DFT results

1. chalcopyrite ZnGeP2 (I-42d), Re substituting for Ge, 1 in 8: r2SCAN calculated E_gap (HOMO-LUMO) 0.000 eV
2. chalcopyrite CuInSe₂, substitutional Co impurity at the In site (Co_In), site fraction 1/10: r²SCAN+rVV10 (remark: doubtful: the moment doesn't fit the electron count, so bands are partly filled on this k-mesh) calculated E_gap (HOMO-LUMO) 0.000 eV
3. AgIIn₂Te₃ (P1), neutral Te vacancy defect (Vac_Te) (next to 3 In), 28 atoms/cell: LDA calculated E_gap (HOMO-LUMO) 0.000 eV
4. TlSe-type In₀.₅Ga₀.₅Te (I4/mcm), substitutional S impurity at the Te site (S_Te), 6.25% S doping: PBEsol calculated E_gap (HOMO-LUMO) 0.000 eV